According to HSE06@PBE, monoclinic Hf$_{2}$Si$_{2}$SO$_{7}$ in Cm has a calculated VBM–CBM gap of 4.93 eV.

At the PBE level, O3-NaCoO2 in R-3m (at 15 GPa) shows a calculated VBM–CBM gap of 1.04 eV.

At the PBE level, trigonal Cs$_{2}$NaF$_{3}$ in P$\bar{3}$m1 shows a calculated VBM–CBM gap of 5.64 eV.

When unstrained AlN (wurtzite, P63mc) is measured, the band gap is 6.28 eV (300 K). At the GW (G0W0 from PBE) level, wurtzite AlN in P63mc (+1.6% biaxial strain in the (10-10) plane) shows a calculated VBM–CBM gap of 5.93 eV.